First-principles data

Compound, Space group, Functional, Electron mass 6° off the ab-plane normal [mₑ], Electron effective mass at 6° from the a axis [mₑ], Electron effective mass along [010] [mₑ]
Ca2CeMoO6, P2_1/c, r2SCAN+U, 8.2, 18, 21